clean Pt(111) surface, reaction Ru(tmm)(CO)3 → Ru(tmm)(CO)2* + CO* (Ru(tmm)(CO)3 = tricarbonyl(trimethylenemethane)ruthenium) at a full inhibitor layer of (dimethylamino)trimethylsilane (bound by SiMe3(NMe2) → SiC5H14N* + ½ H2; 1.8 per nm²), 1.67 nm² of surface per supercell by optB88-vdW//r2SCAN+rVV10 (remark: not checked against measurements; the inhibitors move aside, over an unknown barrier; the top may be a constrained point on the way into the layer) => transition-state energy relative to the separated reactants 0.44 eV, transition-state destabilization by the inhibitor (positive if raised), inhibited minus uninhibited surface at their respective best sites 3.47 eV
amorphous Al2O3 with 7.2 OH per nm², reaction [C2H5O]* + Ru(EtCp)2 → EtCp* + [C2H5O]Ru(EtCp) (Ru(EtCp)2 = bis(ethylcyclopentadienyl)ruthenium) at a full inhibitor layer of ethanol (bound by EtOH + OH* → C2H5O* + H2O; 5.4 per nm²), 1.11 nm² cell by ωB97M-V//r2SCAN+rVV10 (remark: not checked against measurements; from a constrained structure, not a true saddle; one patch of a glass that a learned potential made; the slab has a lower form) => transition-state energy relative to the separated reactants 4.09 eV, activation barrier from the adsorbed state 4.99 eV